DFT results

Calculations on Fe4PtPd in F-43m with r2SCAN+rVV10 yield a net magnetic moment of 1.99 μB/atom.